DFT results

We ran HSE12s on K3Tl3H4F2 (space group #5) (lattice fixed to that of Cs3K3H4F2) (remark: doubtful) and found that its orientationally averaged effective hole mass (harmonic average) is 0.622 m₀.

When Fr2CuBr5 (space group P4/mmm) is calculated with DFT (r2SCAN), the density ρ is 4.890 g/cm3, the ⟨d_NN⟩ is 2.801 Å, the a-axis length is 7.436 Å, the lattice parameter c is 5.582 Å and the average distance from the Br site to its first coordination shell is 2.554 Å.

We ran WC on CaZnOTe (space group #186) (remark: doubtful: it includes the strain energy of another functional's geometry) and found that its formation energy is -1.61 eV per atom.

We ran hybrid DFT (HSE06) on In2Si2S5O (space group Cm) (on the lattice of Al2Si2S5O) and found that its ⟨d_NN⟩ is 2.010 Å and its average distance from the In site to its first coordination shell is 2.175 Å.

We ran rev-vdW-DF2 on LaAlCl6 (space group #5) (remark: doubtful: two programs disagree under rev-vdW-DF2) and found that its calculated band-gap energy is 4.09 eV.

We ran PET-MAD-S 1.6 (machine-learned potential) on HfW4Si3C8 (space group #156) and found that its V/N is 12.2 Å3/atom.

When Ge3SnSe2Te2 (space group #99) (uniaxial strain ∥ [110]: +1.6%) is calculated with mBEEF, the V/N is 26.8 Å3/atom.

When K2MnCl4Br2 (space group #139) (uniaxial strain ∥ [001]: +1.2%) is calculated with DFT-LDA, the largest atomic spin magnetic moment is 2.781 μB, the magnetocrystalline anisotropy energy (positive for an easy axis) is -0.044 meV/atom, the magnetocrystalline anisotropy energy per unit volume (positive values favor an easy axis) is -0.269 MJ/m³ and the orbital magnetic moment of the most magnetic element is 0.000 μB.

We ran PET-OMat-S (machine-learned potential) on Nb2WO8 (space group Cm) and found that its G_Hill is 50.22 GPa, its E_VRH is 134.7 GPa, its Poisson's ratio ν_H in the Hill approximation is 0.341, its v_L (polycrystal) is 6.366 km s⁻¹, its transverse acoustic velocity v_T in polycrystalline form is 3.130 km s⁻¹ and its elastic-constant Debye temperature T_D is 427.6 K.

We ran MACE-MPA-0 (machine-learned potential) on InGa3BP5 (space group #160) and found that its G_Hill is 36.03 GPa, its E_VRH is 93.37 GPa, its C11 is 120.9 GPa, its C12 is 52.05 GPa, its C13 is 45.06 GPa and its C33 is 163.8 GPa.

We ran N12-SX on β-Co2P2O7 (up-up-down magnetic order) and found that its calculated band-gap energy is 4.02 eV.

We ran DFT (r2SCAN) on Zr4NbN4 (space group #87) and found that its V/N is 13.0 Å3/atom.

We ran DFT-LDA on In2B2P3Sb (space group #160) (remark: doubtful: it includes the strain energy of another functional's geometry) and found that its formation energy is 0.12 eV per atom.

We ran DFT (r2SCAN) on Sr2Mg2SiGe (space group Pmma) and found that its density ρ is 3.455 g/cm3 and its ⟨d_NN⟩ is 2.978 Å.

We ran HSE12s on Lu2ZnPtO6 (space group C2/m) and found that its calculated band-gap energy is 3.94 eV.

When Pd4Cu3Sn (space group #139) is calculated with PET-MAD-S 1.6 (machine-learned potential), the formation energy is -0.27 eV per atom.

We ran hybrid DFT (HSE06) on HfTaS2Se2 (space group #164) (remark: doubtful: it includes the strain energy of another functional's geometry) and found that its formation energy is -1.30 eV per atom.

We ran DFT (r2SCAN) on V4MnMo3 (space group P4/mmm) (P4/mmm order with 33% unlike pairs) and found that its D(E) averaged from about 0.4 eV below to about 0.4 eV above E_F is 0.673 states/eV per atom and its energy relative to the Im-3m ordering is -3.826 meV/atom.

When Ga2B3N5 (space group Cm) (+1.5% biaxial strain in the (010) plane) is calculated with PET-MAD-S 1.6 (machine-learned potential), the V/N is 8.0 Å3/atom.

We ran PBEsol+DMFT on MoAu5 (space group P2/m) (-1.6% biaxial strain in the (001) plane) and found that its largest paramagnetic-state d-shell local moment at long times is 2.055 μB and its largest instantaneous d-shell magnetic moment is 2.669 μB.

When Nb5Mn (space group P4/mmm) (-1% uniaxial strain along [100]) is calculated with optB88-vdW, the D(E) averaged from about 0.2 eV below to about 0.2 eV above E_F is 0.950 states/eV per atom.

We ran r2SCAN+D4 on C8H7BrO2 (space group #2) (remark: doubtful) and found that its CBM effective mass is 6.35 m₀.

When CmS2 (space group #11) is calculated with DFT (PBEsol), the minimum first-shell distance around Cm is 2.817 Å and the distance from curium to its farthest first-shell neighbor is 2.897 Å.

When Cs2PtI6 (space group #225) is calculated with mBJ (remark: doubtful), the orientationally averaged effective hole mass (harmonic average) is 1.122 m₀.